First-principles data

1. Mo2IrPt [Pmm2]: r²SCAN Mo 4d projected DOS at the Fermi level (states/eV per Mo atom) 0.61, Ir 5d projected DOS at the Fermi level (states/eV per Ir atom) 0.33, Pt 5d projected DOS at the Fermi level (states/eV per Pt atom) 0.24
2. Ba3Pd4Zn2In2 [P-3m1, trigonal]: r²SCAN Ba 5d projected DOS at the Fermi level (states/eV per Ba atom) 0.42, Pd 4d projected DOS at the Fermi level (states/eV per Pd atom) 0.11, Zn 3d projected DOS at the Fermi level (states/eV per Zn atom) 0.004, In 5s projected DOS at the Fermi level (states/eV per In atom) 0.065, In 5p projected DOS at the Fermi level (states/eV per In atom) 0.48